{"compound": "BaPtAs2O8", "space_group": "C2/m, No. 12", "system": "Bi_As, 1 in 6", "method": "LDA", "remark": "doubtful: it includes the strain energy of another functional's geometry", "ΔE_sub [eV]": 2.56}
{"compound": "TiPt6Sn", "space_group": "P4/mmm, No. 123", "system": "Pb_Sn, 1 in 4", "method": "PBEsol", "ΔE_sub [eV]": 1.25}
{"compound": "CrN", "space_group": "I4/mmm, No. 139", "system": "Cd_Cr, 1 in 16", "method": "MACE-MPA-0 (machine-learned potential)", "ΔE_sub [eV]": 2.72}
{"compound": "La4GeBiTe2", "space_group": "P2/m, No. 10", "system": "Mo_Bi, 1 in 4", "method": "LDA", "remark": "doubtful: it includes the strain energy of another functional's geometry", "ΔE_sub [eV]": 5.36}
{"compound": "rocksalt ScN", "space_group": "Fm-3m, No. 225", "system": "Pd_Sc, 1 in 16", "method": "PBEsol", "ΔE_sub [eV]": 6.13}
{"compound": "Ti2Mn2IrCoGe2", "space_group": "P-4m2, No. 115", "system": "Au_Co, 1 in 4", "method": "PET-OMat-S (machine-learned potential)", "ΔE_sub [eV]": 1.88}
{"compound": "TiPdNi4", "space_group": "F-43m, No. 216", "system": "Au_Pd, 1 in 4", "method": "HSE06", "ΔE_sub [eV]": 0.09}
{"compound": "CaTiF6", "space_group": "C2/m, No. 12", "system": "Sr_Ca, 1 in 4", "method": "HSE06", "remark": "doubtful: it includes the strain energy of another functional's geometry", "ΔE_sub [eV]": 0.25}
{"compound": "high-pressure clinoenstatite (MgSiO3)", "space_group": "C2/c, No. 15", "system": "C_O (4-fold site), 1 in 24", "method": "HSE06", "ΔE_sub [eV]": 9.11}
{"compound": "W2MoVTe8", "space_group": "P3m1, No. 156", "system": "Bi_Te (site 3 of 8), 1 in 24", "method": "r²SCAN+rVV10", "ΔE_sub [eV]": 1.29}
{"compound": "BaCa2MgSe4", "space_group": "Cmcm, No. 63", "system": "Cl_Se (next to 4 Ca), 1 in 16", "method": "MS-PBEl", "remark": "doubtful: it includes the strain energy of another functional's geometry", "ΔE_sub [eV]": 0.51}
{"compound": "Mn5Si3-type Zr5Si3", "space_group": "P63/mcm", "system": "Mn substituting for Si, 1 in 12", "method": "r²SCAN+rVV10", "ΔE_sub [eV]": 2.85}